CrTiF8 (P21, No. 4) | r²SCAN+U+rVV10 | V/N 11.8 Å3/atom
Cu4VO4 (P21/c, No. 14) | r²SCAN+U | V/N 11.5 Å3/atom
YIn2N3 (Cmc21, No. 36) | DFT-r2SCAN | V/N 16.4 Å3/atom
CdOI2 (Pc, No. 7), NM calculation | r²SCAN+rVV10 | V/N 28.6 Å3/atom